DFT results

At the ωB97X-D3(BJ) level, gaseous ScCl3(NMe3)⁻ (doublet, anion of: trichloro(trimethylamine)scandium) shows a highest Hirshfeld spin population on one Cl atom of 0.03 and a Hirshfeld spin population on the trimethylamine ligand of 0.07.